Simulation summary

| Crystal | Symmetry | Case | Theory | Remark | Defect formation energy [eV] |
|---|---|---|---|---|---|
| Mg3WPt12 | P4/mmm | neutral platinum monovacancy (VPt) (site 2 of 5), 32-atom cell, from the pure elements | optB86b-vdW | doubtful: it includes the strain energy of another functional's geometry | 1.8 |
| ordered YSc2.5In0.5N4 | R3m | neutral scandium monovacancy (VSc) (site 2 of 5), 48-atom cell, from the pure elements | r2SCAN+rVV10 | doubtful: it includes the strain energy of another functional's geometry | 10.4 |